Crystal  Space group  Theory  Remark  Result
NaTaO3/KTaO3 interface, pseudomorphic on K0.5Ag0.5TaO3(001)  -  a dielectric-dependent hybrid+SOC  this method failed a lab check: barrier for electrons  electron barrier from the first layer into the second -0.368 eV
monolayer MoSe2/Sn(101)  -  r2SCAN+rVV10 with HSE06 band edges  this method failed a lab check: a barrier's change between two contacts, against spectra  electron barrier 0.774 eV; hole barrier 1.03 eV
ZrTe2(0001) contact to Cs2TeCl6(110)  -  r2SCAN+rVV10 with HSE06 band edges  this method failed a lab check: a barrier's change between two metals on one substrate  electron barrier 1.27 eV; hole barrier 1.92 eV
Pm-3m FeNi3(111) on R-3c Al2O3(0001)  -  r2SCAN+rVV10  this method failed a lab check: work of separation  work of separation 1.54 J/m²
SrCaAl4  No. 216  r²SCAN  -  bulk modulus 56 GPa
NiSb2(101)/Ag(100) stack  -  r2SCAN+rVV10  -  work of separation 1.53 J/m²; shortest distance across 2.75 Å; contact potential 0.320 eV
Pd2Si on ZnSe(110)  -  r²SCAN  -  interface energy 1.31 J/m²
Ta(110) contact to Mg2V2O7(001)  -  r2SCAN+rVV10 with HSE06 band edges  this method failed a lab check: a barrier's change between two metals on one substrate  electron barrier 0.338 eV; hole barrier 3.88 eV